Simulation summary

a relaxation time of 10 fs in r²SCAN with spin-orbit coupling run on Bi₂SeCl [R-3m] finished: maximum p-type power factor at 300 K (τ = 10 fs) = 13.0 μW/(cm K²)